Mo2VLi2O8 [P1] | PBE+U | a-axis lattice constant 5.035 angstrom | cell length b 5.631 angstrom | lattice parameter c 5.859 angstrom
GeSiO4 [Pmn2_1] | PBEsol | a-axis lattice constant 2.782 angstrom | cell length b 8.656 angstrom | lattice parameter c 4.304 angstrom | calculated density 5.277 g/cm³ | mean nearest-neighbor separation 1.814 angstrom | minimum first-shell distance around Ge 1.846 angstrom